{"compound": "orthorhombic ScMn2Ir3Si3 (scandium manganese iridium silicide)", "space_group": "Pnma, orthorhombic", "method": "DFT-r2SCAN", "largest local moment [Bohr magnetons]": 3.86, "saturation magnetic polarisation J_s [T]": 0.67, "abs(P(E_F)) [%]": 3, "FM stabilisation energy against the most favourable competing order [meV per magnetic atom]": 16}
{"compound": "orthorhombic WIr3Si4 (tungsten iridium silicide)", "space_group": "Pmc21, orthorhombic", "method": "DFT-r2SCAN", "average volume per atom [Å3/atom]": 14}